DFT results

crystal & space group & measured & functional & computed band gap [eV] \\
\hline
orthorhombic Ti$_4$Si$_3$Pt & Cmmm, #65 & - & HSE06 & 0.00 \\
rhombohedral In$_4$Te$_3$ (tetraindium tritelluride) & R$\bar{3}$m, #166 & In4Te3 (In4Se3 type, orthorhombic, Pnnm): band gap 0.48 eV (direct) & HSE06 & 0.00 \\